Calculated properties

decomposition of surface-bound MoO₂I₂ to surface-bound MoOI₂ and O on Mo(321) with 7.2 coadsorbed CH₃ per nm², 1.11 nm² cell / harmonic transition-state theory on rev-vdW-DF2 (remark: this method missed its lab check on clean surfaces' barriers; the saddle has no imaginary mode on a rigid slab; the layer rearranges into a higher form than its reference, and a lower one may exist; the search may have missed a lower arrangement of the layer; may be too fast, as any rise to the separated fragments isn't counted) / log₁₀ of the reaction probability per gas-surface collision at 300 °C, without blocking by the layer 0.0